Simulation summary

## orthorhombic Ge2SiC (Pmm2), (001)-plane biaxial strain: -1.5%
r2SCAN results
remark: doubtful: the k-mesh, or the interpolation on it, may be too coarse
maximum first-shell Si–neighbour separation r_max: 1.888 Å
ε⊥ (normal to the (001) plane): 1.073 %

## CuPt-ordered In0.5Ga0.5P, (10-10)-plane biaxial strain: +3%
GFN1-xTB (tight binding) results
total energy per atom referenced to zero strain: 16.87 meV per atom
average in-plane normal stress (+ tensile, − compressive): 3.636 GPa